Crystal	System	Theory	Remark	E_VBM(Γ) − E_vac (top side) [eV]	Wavefunction weight on layer 1 from the bottom at the valence band edge E_v [%]	Wavefunction weight on layer 2 from the bottom at the valence band edge E_v [%]	Wavefunction weight on layer 3 from the bottom at the valence band edge E_v [%]	Conduction band minimum at 0.56 of the way along Γ–K relative to the top vacuum level [eV]	CBM weight on layer 1 from the bottom [%]
MoSe2/MoSe2/WSe2 trilayer (bottom to top) with AbA CaC AbA stacking	stacking sequence read from the bottom up, capital letters denote anions, lattice-matched by strain	r2SCAN+rVV10	not checked against measurements	-5.240	14	51	35	-4.024	32